Formula  Space group  System  Method  Remark  Result
Ni₂GeSi  P2₁/m, monoclinic  Ni(Ge)⁰, 32-atom cell, from the pure elements  DFT-PBEsol  doubtful: it includes the strain energy of another functional's geometry  formation energy 1.50 eV
C16 Zr₂Rh (101) surface  -  4.2 Å film  DFT-r2SCAN  -  mean distance to the nearest neighbour 2.553 Å; distance between the film's outermost nuclei 2.559 Å; shortest distance between two atoms 2.487 Å
Nb₂WV₃C₃  R3, rhombohedral  -  PET-OMat-S (machine-learned potential)  -  bulk modulus 224 GPa
SnPtS₄  C2/m, monoclinic  -  DFT-r2SCAN  -  mean electron effective mass 0.44 m_e